* gas-phase insertion reaction of SiCl<sub>2</sub> with ZrF<sub>4</sub> giving Zr(SiCl<sub>2</sub>F)F<sub>3</sub>: ωB97X-D3(BJ) net atomic charge of Zr in the product from Hirshfeld population analysis 0.81 e, net atomic charge of Si in the product from Hirshfeld population analysis 0.28 e
* the gas-phase insertion ZrCl4 + SiF2 → Zr(SiClF2)Cl3: ωB97X-D3(BJ) (remark: the bond is only partly broken in the product) net atomic charge of Zr in the product from Hirshfeld population analysis 0.51 e, net atomic charge of Si in the product from Hirshfeld population analysis 0.37 e